Simulation summary

Calculations on Mg on Si's site next to interstitial C in 4H-SiC in P63mc (on the quasi-cubic site of Si, net spin 1 μB at charge +1 and 0 μB at charge 0, in a metastable form at charge 0) with DD-r2SCAN (remark: it has rearranged away from the named sites) yield a mass-weighted displacement ΔQ between the charge states (+1/0) of 1.55 amu^½ Å and a largest displacement of an atom between the charge states (+1/0) of 0.22 Å.